{"compound": "wurtzite AlN", "space_group": "P6_3mc, No. 186", "system": "substitutional Hf impurity at the Al site (Hf_Al), q = 0, S = 1/2, approximate Cs symmetry", "method": "DD-PBE0 on HSE06 geometries", "total aluminum spin population [electrons]": 0.35, "total hafnium spin population [electrons]": 0.33, "total nitrogen spin population [electrons]": 0.32}